First-principles data

Calculations on MgMnMo2O8 in P2 (superlattice with a 1 + 1 repeat) with r²SCAN yield a Mg–neighbour distance averaged over the 6 closest atoms of 2.099 Å and a Mn–neighbour distance averaged over the 6 closest atoms of 2.117 Å.